amorphous Ge25Se75
functional: a learned potential
ρ: 3.883 g cm⁻³
atomic density: 30.215 atoms/nm³
mean coordination number: 2.503